DFT results

A Ga atom (neighbours O at 1.81, 1.85, 1.86 and 1.86 Å; nearest metal Ga at 2.76 Å; 4.61 Å from the defect) at an O vacancy holding one H (charge 0; as H on metal; the missing O was bonded to 3 Ga; nearest metals Ga at 1.7 Å, Ga at 2.5 Å, Ga at 2.7 Å, Ga at 3.2 Å and Ga at 3.7 Å) in non-crystalline Ga2O3 was studied in HSE06 on r2SCAN geometries (remark: a learned potential made the glass; this form is never the stable one in HSE06), where its s-orbital spin population in the atom's PAW sphere equals 0.002 electrons, its atomic p spin population (PAW sphere) equals 0.002 electrons and its spin-up minus spin-down d occupation in the atom's PAW sphere equals 0.001 electrons. An O atom (neighbours Ga at 1.85 Å (which has 4 O), Ga at 1.86 Å (4 O), Zn at 1.95 Å (3 O); 4.87 Å from the defect) at an O vacancy holding one H (charge 0; as H on metal; the missing O was bonded to 1 In and 3 Zn; nearest metals Zn at 1.8 Å, Zn at 1.9 Å, In at 2.1 Å, Zn at 2.3 Å and Zn at 3.4 Å) in amorphous InGaZnO4 of low density (4.75 g/cm³) was studied in LAK on r2SCAN geometries (remark: a learned potential made the glass; this form is never the stable one in HSE06), where its s-orbital spin population in the atom's PAW sphere equals 0.007 electrons and its atomic p spin population (PAW sphere) equals 0.049 electrons.